compound & system & method & remark & result \\
\hline
surface reaction CH₃C(C)C(CH)(CH₃)O(ads) + O(ads) → CH₃C(C)C(C)(CH₃)O(ads) + OH(ads) on Ru(0001) & - & r2SCAN+rVV10//rev-vdW-DF2 & not checked against measurements & energy change of the surface reaction, each species adsorbed on its own 0.33 eV \\
Mo(110) (clean surface) & reaction MoO2Cl2 → MoO2Cl* + Cl* at a full inhibitor layer of benzotriazole (bound by benzotriazole → C6H5N3*; 2.0 per nm²), supercell area of 1.54 nm² & optB88-vdW//r2SCAN+rVV10 & not checked against measurements; the inhibitors move aside, over an unknown barrier & ΔE_rxn (separated reactants → adsorbed products) -2.38 eV \\